Calculated properties

initially unpassivated silicon (111), 2×2 adatom model with rest atoms, after adsorbing 10.4 hydrogen atoms per nm², cell area 1.53 nm² by r²SCAN+rVV10 (remark: a rebuilt layer, which a real surface needn't reach; this method missed its lab check on level shifts) → vacuum level offset between the modified and unmodified surfaces (modified minus unmodified), referenced to the bulk-like region of the slab -0.26 eV
α-cristobalite SiO2(101) with 4.9 single silanols per nm², after replacing 2.5 OH per nm² by F, 1.63 nm² cell by RPBE//r²SCAN+rVV10 → vacuum level offset between the modified and unmodified surfaces (modified minus unmodified), referenced to the bulk-like region of the slab 0.39 eV